r2SCAN with a full core hole predicts that an O atom (neighbours Zn at 1.99 Å (which has 3 O), Ga at 1.99 Å (5 O), Ga at 2.05 Å (5 O), In at 2.20 Å (6 O); 2.74 Å from the defect) at an O vacancy (charge 0; the missing O was bonded to 1 Ga and 2 Zn; nearest metals Ga at 1.5 Å, Zn at 1.7 Å, Zn at 1.9 Å, Ga at 2.7 Å and Ga at 2.7 Å) in amorphous InGaZnO$_4$ cooled from the melt at 270 K/ps (1 eV broadening, energy scale calibrated to ZnO's measured peak) (remark: such values missed their lab check; a learned potential made the glass; includes a lasting rearrangement of the glass) has a X-ray absorption onset E$_{onset}$ at the O K edge (0.25 Mb criterion) of 532.70 eV, a center of mass of the O K-edge XAS spectrum between 528 and 548 eV of 538.27 eV, an O K-edge XANES peak energy (peak 1 of 4) of 535.1 eV, an energy position of oxygen K-edge XANES peak 2 of 4 of 538.9 eV, an O K-edge absorption peak energy (3rd of 4 peaks) of 542.0 eV and an O K-edge XAS peak position (4th of 4 peaks) of 545.2 eV.
DFT-r2SCAN predicts that an In atom (bonded to 5 O; to 6 O without the defect; 3.92 Å from the defect) at interstitial H (charge -1; as a hydroxyl; nearest metals In at 2.4 Å, In at 2.6 Å, In at 2.8 Å, In at 2.8 Å and In at 3.5 Å) in non-crystalline In-Ga oxide of metal composition In:Ga = 3:1 (remark: not checked against measurements; a learned potential made the glass; it may ionize in a larger cell; metals trap two of the electrons, and in HSE06 such forms are almost never as stable as charge +1; includes a lasting rearrangement of the glass; without the cell's charged background, about 0.2 eV higher per unit of positive charge; with the core hole its sign may differ) has an initial-state In 1s core-level binding energy shift relative to the In average in the defect-free film of 0.12 eV and an initial-state In 1s core-level binding energy shift relative to the same atom in the defect-free structure of 0.40 eV.
DFT-HSE06 gives Co incorporated on the Al sublattice in α-alumina (charge -1, spin 3/2, about C3 symmetry, nucleus: Al with 6 O at 1.83 to 2.02 Å, 2.78 Å from the atom with the most spin, mean of 3 alike) (remark: the isotropic part lacks core polarization) a ²⁷Al isotropic hyperfine coupling constant of -0.23 MHz and a ²⁷Al anisotropic hyperfine constant b (A∥ = a + 2b) of 0.87 MHz.
optB88-vdW//rev-vdW-DF2 predicts that the reaction Mo(CH2CHCH2)Cp(CO)2* → Mo(CH2CCH2)Cp(CO)2* + H* on Mo(321) precovered with 10.8 O per nm² (1.67 nm² cell) (remark: the same calculation in rev-vdW-DF2 missed its lab check on clean surfaces' barriers; an adsorbed state may be short-lived; it may split as it lands) has an activation energy from the adsorbed reactant of 1.32 eV.
ωB97M-V/SMD//B3LYP-D4 with no outer waters predicts that the aqueous conversion of [Cr(C2H5O7P2)(OH)(H2O)3]⁻ (octahedral, quartet, ligand bound by 2 phosphoryl O, protonated at alcohol O and phosphoryl O) to [Cr(C2H4O7P2)(H2O)3]⁻ (octahedral, quartet, ligand bound by 1 alcohol O and 2 phosphoryl O, protonated at phosphoryl O) (balanced by liquid water; ligand, in any protonation state: 1-hydroxyethane-1,1-diphosphonate) (remark: not checked against measurements) has a Gibbs energy change under standard-state conditions at 25 °C of 3.8 kJ mol⁻¹.
optB88-vdW//rev-vdW-DF2 gives splitting of CH$_3$CH* into CH$_3$* + CH* on the mixed cobalt/silicon-terminated CoSi$_2$(110) surface (remark: the same calculation in rev-vdW-DF2 missed its lab check) an activation energy from the adsorbed reactant of 1.98 eV.
transition-state theory on r2SCAN+rVV10 gives the reaction Si-O + NH3 → Si-NH2 + H-O of one molecule with one Si-O bond in CaMgSi$_2$O$_6$ in the amorphous state (at one 1.68 Å bond picked as typical, with the attacked Si bonded to 4 O, and the leaving O to 2 Si and 1 Ca at angles of 89° and 124° to the bond) (remark: not checked against measurements; a learned potential made the glass; other bonds change too; the search is unsure in glasses with a metal; the highest of 2 saddles; includes the molecule's move from another atom, where it may react more easily; rough, as the saddle's unstable mode wasn't resolved; no tunnelling or back reaction) a log₁₀ k (k in s⁻¹, from the reactant complex, 400 °C) of 8.6 and a log₁₀ k (k in s⁻¹, from the reactant complex, 900 °C) of 10.3.
PBE0-D3(BJ)/SMD//B3LYP-D4 predicts that the aqueous cleavage of the Si-O bond of Si(OH)3-OAs(OH)2 (a cluster model of arsenic-doped oxide) by two HF (3 further explicit waters, etchant at 1 mol/L, its parts already together, associative path) (remark: this method missed its lab check) has a Gibbs free energy of the reactant complex relative to the separated reactants at 25 °C of 11.0 kJ mol⁻¹, a relative Gibbs energy of TS1 (Si-F formation, 25 °C, separated reactants taken as zero) of 55.9 kJ mol⁻¹, a relative Gibbs energy of intermediate 1 (adduct, 25 °C, separated reactants = 0) of 25.4 kJ mol⁻¹, a Gibbs free energy change from the isolated reactants to the second transition state (involving 2 H transfers) at 25 °C of 43.8 kJ mol⁻¹, a relative free energy at 25 °C of the adduct formed as the second intermediate, with the sum of the isolated reactants set to zero of 36.7 kJ mol⁻¹ and a Gibbs energy ΔG of the Si–O bond-breaking transition state TS3 at 25 °C referenced to infinitely separated reactants of 38.6 kJ mol⁻¹.